SrMnSe2O6 (P21/c); r2SCAN+U; largest atomic moment: 4.18 μB; magnetisation: 0.00 T; lead of parallel spins over the best other order: -5 meV per magnetic atom